Formula & Symmetry & Theory & Result \\
\hline
PbLi2Na2O4 & C2/m & DFT (r2SCAN) & density 5.51 g/cm³; cohesive energy 3.78 eV/atom \\
PdEuO2 & P4/mmm & DFT (r2SCAN) & density 8.82 g/cm³; energy above competing phases 196 meV/atom; cohesive energy 4.94 eV/atom; states at Fermi level 1.19 per eV per atom \\
Y3EuS4 & Pmmm & DFT (r2SCAN) & density 5.19 g/cm³; energy above competing phases 11 meV/atom; cohesive energy 5.61 eV/atom; states at Fermi level 0.43 per eV per atom \\
Ir4GdB5 & P-4 & DFT (r2SCAN) & density 12.94 g/cm³; energy above competing phases 110 meV/atom; cohesive energy 6.79 eV/atom; states at Fermi level 0.20 per eV per atom \\
Be4WC3 & P6_3/mmc & r2SCAN+rVV10 & density 7.06 g/cm³; energy above competing phases 21 meV/atom; cohesive energy 6.14 eV/atom \\
TaOCl2 & C2/m & DFT (r2SCAN) & density 5.27 g/cm³; energy above competing phases 3 meV/atom; cohesive energy 5.46 eV/atom \\
Co2ZnS4 & Pmn2_1 & r2SCAN+rVV10 & density 3.88 g/cm³; energy above competing phases 286 meV/atom; cohesive energy 3.80 eV/atom; states at Fermi level 0.49 per eV per atom \\
RuCo3S8 & R-3 & DFT (r2SCAN) & density 5.16 g/cm³; energy above competing phases 12 meV/atom; cohesive energy 4.19 eV/atom; states at Fermi level 0.31 per eV per atom \\